DFT results

ordered Hf0.5Zr0.25Ti0.25Se2 [P-3m1], biaxially strained by -1.2% in the (0001) plane by rev-vdW-DF2 => mean density of states in a window of roughly ±0.4 eV centred on E_F 0.219 states/eV per atom, strain energy E_s 2.992 meV per atom, ⟨σ_∥⟩ (tension positive) -1.572 GPa
MoN6Ta5 [P-31m] by DFT-PBEsol => mean density of states in a window of roughly ±0.4 eV centred on E_F 0.304 states/eV per atom
BiO3Ru [R3m], in the BiFeO3 lattice by DFT-PBE => mean density of states in a window of roughly ±0.4 eV centred on E_F 0.651 states/eV per atom
Be12V [I4/mmm], -0.5% biaxial strain in the (001) plane by DFT-PBEsol => mean density of states in a window of roughly ±0.4 eV centred on E_F 0.231 states/eV per atom, near-E_F spin polarization -1.54 %, largest single-site spin moment (m_max) 0.262 Bohr magnetons, strain energy E_s 0.518 meV per atom, ⟨σ_∥⟩ (tension positive) -1.711 GPa
Mn3InC [Pm-3m], no spin by AM05 => mean density of states in a window of roughly ±0.4 eV centred on E_F 1.656 states/eV per atom, energy difference ΔE with respect to the ferromagnetically initialised state 162.8 meV per Mn atom
SrSiSb [R3], at 1 GPa by DFT-PBEsol => mean density of states in a window of roughly ±0.4 eV centred on E_F 0.440 states/eV per atom
Nb3O9Pb2Sn [P-3m1] by RPBE => mean density of states in a window of roughly ±0.4 eV centred on E_F 0.359 states/eV per atom
HfNbO8Zr2 [Pmm2] by rev-vdW-DF2 (remark: doubtful) => mean density of states in a window of roughly ±0.4 eV centred on E_F 0.256 states/eV per atom
HfMg14Sn [Amm2] by DFT-PBE => mean density of states in a window of roughly ±0.4 eV centred on E_F 0.488 states/eV per atom
SiTiV [R3m], at a pressure of 6 GPa by rev-vdW-DF2 => mean density of states in a window of roughly ±0.4 eV centred on E_F 0.917 states/eV per atom
Si3Ti3V2 [P63/mcm] by DFT-PBEsol => mean density of states in a window of roughly ±0.4 eV centred on E_F 0.692 states/eV per atom
S4WZr [P-3m1] by r2SCAN+D3(BJ) => mean density of states in a window of roughly ±0.4 eV centred on E_F 0.126 states/eV per atom
ordered Hf0.5Zr0.5N [P4/nmm], biaxially strained by -2.4% in the (110) plane by DFT-PBE => mean density of states in a window of roughly ±0.4 eV centred on E_F 0.287 states/eV per atom
O8TaW3 [Pmmm] by DFT-PBE => mean density of states in a window of roughly ±0.4 eV centred on E_F 0.393 states/eV per atom
Li4MoP4Ru3 [Amm2] by DFT-PBEsol => mean density of states in a window of roughly ±0.4 eV centred on E_F 0.484 states/eV per atom
Mn2AgAl [P4/mmm], spins alternating (100) planes by DFT-r2SCAN => mean density of states in a window of roughly ±0.4 eV centred on E_F 0.547 states/eV per atom, largest single-site spin moment (m_max) 3.243 Bohr magnetons
CoNiSi3V [R3m], +1.2% [0001] uniaxial strain by DFT (LDA) => mean density of states in a window of roughly ±0.4 eV centred on E_F 0.560 states/eV per atom
Al6Re [Cmcm], +2.4% [100] uniaxial strain by TPSS => mean density of states in a window of roughly ±0.4 eV centred on E_F 0.244 states/eV per atom
NbO8Zr3 [P4/mmm], at a pressure of 4.5 GPa by PBE+rVV10L (remark: doubtful) => mean density of states in a window of roughly ±0.4 eV centred on E_F 0.273 states/eV per atom
BiGe2In3Te8 [Pm] by revTPSS => mean density of states in a window of roughly ±0.4 eV centred on E_F 0.538 states/eV per atom
Hf2NbO8Zr [Amm2], (010) plane strained biaxially by +1%, remaining dimensions unchanged by rev-vdW-DF2 (remark: doubtful: the average over energy may be far from the value at the Fermi level itself, and can even change the other way) => mean density of states in a window of roughly ±0.4 eV centred on E_F 0.301 states/eV per atom
Sb2AlP3 [Cm] by r2SCAN+rVV10 => mean density of states in a window of roughly ±0.4 eV centred on E_F 0.281 states/eV per atom
AlFe2Si [Fm-3m] by DFT (LDA) (remark: doubtful) => mean density of states in a window of roughly ±0.4 eV centred on E_F 0.643 states/eV per atom
S10Sn4Ta [P-3m1], +0.8% [1-100] uniaxial strain by DFT-r2SCAN => mean density of states in a window of roughly ±0.4 eV centred on E_F 0.163 states/eV per atom